Computed values

CCSD(T)//ωB97X-D3(BJ) run on gas-phase dissociative ionization e⁻ + 4-ClC6H4NH2 → C6H5ClN⁺ (SMILES [NH]c1ccc(Cl)cc1) + H + 2 e⁻, parent molecule: 4-chloroaniline finished: thermodynamic energy threshold E_thr at 0 K = 11.71 eV
ωB97M-V//PBE0-D3(BJ) run on the gas-phase reaction Rh(acac)(chd) + H2 → RhH(chd) + Hacac, acac: acetylacetonato, chd: 1,3-cyclohexadiene (remark: not checked against measurements; the saddle lies below the separated products; oxidative addition wasn't searched) finished: ΔH^‡ at 298 K for one step, referenced to isolated reactants = 107.2 kJ/mol, single-step Gibbs energy of the transition state relative to separated reactants at 298 K and 1 bar = 137 kJ/mol, single-step Gibbs energy of the transition state relative to separated reactants at 500 K and 1 bar = 160 kJ/mol, single-step Gibbs energy of the transition state relative to separated reactants at 700 K and 1 bar = 184 kJ/mol
r²SCAN+rVV10 run on HfO2 with the monoclinic P21/c structure, Sc acceptors on 6.25% of the cation sublattice, O-site vacancies (1.56%) providing charge compensation, zero external stress, random alloy modelled by one Hf30Sc2O63 SQS (remark: not checked against measurements) finished: K_VRH = 196 GPa, Hill-averaged shear modulus = 101 GPa
RPBE ΔSCF on r²SCAN+rVV10 geometries run on pristine aluminum (111) substrate, Cl atom (bonded to Al, and to Al of the surface) of intact adsorbed AlMe2Cl, adsorbed at an areal density of 0.91/nm² (remark: not checked against measurements) finished: core-level Cl 2p3/2 binding-energy shift (relative to Cl bonded to Al in gaseous AlMe2Cl, after adding the adsorbate-free surface's work function) = -2.09 eV